Computed values

compound	system	method	remark	reaction barrier referenced to the separately adsorbed reactants [eV]
the reaction Ir(cod)(Cp)* + H* → Ir(cod)* + CpH* on Ir(211)	cod: 1,5-cyclooctadiene	rev-vdW-DF2	this method missed its lab check; an adsorbate's ring lies on the surface, and has nearly left its metal; the saddle is only one stage's, and another may be higher; the barrier may be far too high, as the path may not begin at the reactant's lowest pose; DFT didn't follow the whole path	2.89
the reaction Ru(acac)2(CO)2* + O* → Ru(acac)(CO)2* + CH3C(O)2CHC(CH3)O* on Ru(10-15) precovered with 5.9 O per nm²	1.69 nm² cell, acac: acetylacetonate	RPBE//rev-vdW-DF2	the layer rearranges into a higher form than its reference, and a lower one may exist; the barrier may be too high, as the path starts above the reactants' lowest state; the saddle has no imaginary mode on a rigid slab; the search may have missed a lower arrangement of the layer; DFT didn't follow the whole path	2.72
surface reaction MoF6(ads) + BH2(ads) → MoF5(ads) + BH2F(ads) on Mo(111)	-	optB88-vdW//rev-vdW-DF2	the same calculation in rev-vdW-DF2 missed its lab check; the path may rise further; only an estimate, as no saddle converged	0.28
the reaction cyclo[CCHCH2CHCHCHCHCH]* + O* → cyclo[CCCH2CHCHCHCHCH]* + OH* on Rh(100)	-	RPBE//rev-vdW-DF2	-	1.08
elementary step Ni(C2H5)Cl(ads) + H(ads) → NiCl(ads) + C2H6(ads) on the Al-terminated (10-11) surface of Ni2Al3	-	optB88-vdW//rev-vdW-DF2	the same calculation in rev-vdW-DF2 missed its lab check; the saddle is only one stage's, and another may be higher; DFT didn't follow the whole path	1.04
surface step ZrI4* + SiCl3* → ZrI3* + SiCl3I* at the Si-terminated (021) surface of ZrSi2 (axes c < a < b)	-	rev-vdW-DF2	this method missed its lab check; only an estimate, as no saddle converged	0.88
reaction AlH3Cl* + RuCl3* → RuHCl3* + AlH2Cl* on the Al/Ru-terminated RuAl(110) surface	-	r2SCAN+rVV10//rev-vdW-DF2	the same calculation in rev-vdW-DF2 missed its lab check; the path may rise further; only an estimate, as no saddle converged; the slab's lower magnetic state isn't used	0.26
surface reaction TiCl4* + SiH3* → TiCl3* + SiH3Cl* on the mixed Si/Ti-terminated C54-TiSi2(131) surface (axes a < b < c)	-	RPBE//rev-vdW-DF2	the saddle has no imaginary mode on a rigid slab; the barrier may be too low, as DFT didn't follow the whole path	1.20